Calculated properties

α-cristobalite SiO₂(101) slab bearing 4.9 single silanols (≡Si-OH) per square nanometer of surface, band of the bend of OH bonded to Hf and Si (mixed with the Si-O stretch of OH bonded to Si; bend of OH bonded to Si; the higher in wavenumber of 2 such; 2 modes per cell) at the reacting site before the step Hf-O-H* + ZnEt2 → Hf-O-ZnEt* + C2H6 (earlier: HfCl4 binds at O-H and loses Cl as HCl, then H2O replaces the grafted group's Cl with OH, releasing HCl (three times)), 1.6 nm² cell / rev-vdW-DF2 (remark: such values missed their lab check in r2SCAN+rVV10) / intensity-weighted centroid of the harmonic frequencies: 980 1/cm
m-HfO₂, tungsten-on-hafnium substitution paired with a lutetium-on-hafnium substitution, charge -1, spin 1, about C1 symmetry, nucleus: W with 7 O at 1.99 to 2.19 Å, part of the defect and with the most spin / DD-PBE0 on HSE06 geometries / site spin magnetisation (Voronoi-cell integration): 1.496 electrons